crystal & space group & case & functional & remark & WF [eV] \\
\hline
orthorhombic HfNbN$_2$(110) surface & Pbcm & 8.0 Å film & PBEsol & - & 3.6 \\
orthorhombic Pd$_3$Te$_2$(010) surface & Ibam & 21.9 Å film & HSE06 & - & 4.8 \\
WPd4 & - & (001) film, about 8 Å thick & HSE06 & - & 4.8 \\
AgCu3 & Imma & (001) surface, 14.7 Å film & HSE06 & - & 4.4 \\
cubic IrNiCuAl(110) surface & F$\bar{4}$3m & 8.2 Å film & HISS & - & 4.9 \\
monoclinic Mg$_4$CuIn(010) surface & C2/c & 12.4 Å film & HSE06 & - & 3.8 \\
NbNi2 & - & (001) film, about 11 Å thick (on the ordered crystal's own axes), with V for the outermost Nb & r²SCAN & - & 4.9 \\
SnS2 & - & Sb substituting for S in a sheet, 1 in 24 & r²SCAN & doubtful & 6.1 \\
In4AsSb3 & C2/m & (010) surface, 10.4 Å film & HSE06 & - & 4.5 \\
orthorhombic LaSc$_2$Ga$_4$(100) surface & Immm & 10.2 Å film & r²SCAN & - & 3.8 \\
YScPd$_2$ & - & (110)-oriented film, about 7 Å thick, with Pt for the outermost Pd & HSE06 & - & 3.4 \\
hexagonal Hf$_3$PdNi$_2$Al$_3$(10$\bar{1}$0) surface & P$\bar{6}$2m & 12.0 Å film & HSE06 & - & 4.0 \\